DFT results

Na3H2I in Immm; PBEsol; lowest optical phonon at the zone centre (negative if imaginary) 69.32 cm⁻¹
SrNbO3 in R-3c, neutral Sr vacancy, 40-atom cell; optB88-vdW (remark: doubtful); density of states within about 0.4 eV of the Fermi level 0.245 states/eV per atom